1. Ga8PAs3Sb4 (R3m): HISS+SOC (remark: doubtful: so small a gap may close between the k-points) calculated band gap 0.04 eV
2. CaCu2Zn3 (P6/mmm): HSE06 calculated band gap 0.00 eV
3. GaAlBP3 (P3m1), at 16 GPa: rSCAN calculated band gap 0.71 eV
4. In2GaAl3Sb6 (C222): GW (G0W0 from r²SCAN) calculated band gap 1.23 eV